First-principles data

Crystal  Space group  System  Functional  Calculated minimum direct band gap [eV]  experimental value
Rb2PtC2  P-3m1  -  HSE06@PBE  1.879  -
3R-tungsten disulphide  #160  two-dimensional crystal, N = 4 layers  SCAN  1.729  bulk WS2 (3R, R3m): smallest direct gap 2.06 eV (77 K, A exciton transition energy, exciton binding not added)